Calculated properties

ωB97X-D3(BJ) run on gas-phase protolysis Pt(CH3)2(cod) + HBr → Pt(CH3)(cod)Br + CH4, cod: 1,5-cyclooctadiene finished: Pt-Br distance (new bond in the first product) = 2.43 Å, Pt-Br Mayer bond order (new bond in the first product) = 0.76, Hirshfeld charge on the Pt in the first product = 0.37 e, H-C distance (new bond in the second product) = 1.10 Å, H-C Mayer bond order (new bond in the second product) = 1.00